Task: estimate the TASK result for an O vacancy near the interface of nitrided SiO2 on the polar faces of 4H-SiC (5.4 Å into the amorphous SiO2 from interface 2, the C face, (000-1), of 4H-SiC against nitrided SiO2, at a site bonded to 2 Si) (remark: one site in one model; one charge is only metastable; a lower state of another sort isn't counted; the same calculation in HSE06 missed its lab check).
Answer: E_t − E_v (+1/0), 4H-SiC -0.14 eV

Task: estimate the TASK result for an interface-adjacent O vacancy in the Al2O3/4H-SiC(0001) heterostructure (5.4 Å into the amorphous Al2O3 from interface 1, the Si face, (0001), of 4H-SiC against Al2O3, at a site bonded to 3 Al) (remark: one site in one model; one charge is only metastable; the same calculation in HSE06 missed its lab check).
Answer: E_t − E_v (+1/0), 4H-SiC -0.61 eV